Crystal; Space group; Functional; Result
RaCuAmS3; Cmcm, no. 63; r2SCAN; states at Fermi level with spin-orbit coupling 0.57 per eV per atom
Y6Rh2Sn; Immm, no. 71; r2SCAN; formation energy -0.7 eV per atom
Mn2Al; Cmcm; r2SCAN; "elastic constant (C44) 91.6 GPa; elastic constant (C55) 98.5 GPa; elastic constant (C66) 97.3 GPa"
Y3Co11B4; P6/mmm, no. 191; r2SCAN; density 7.49 g/cm³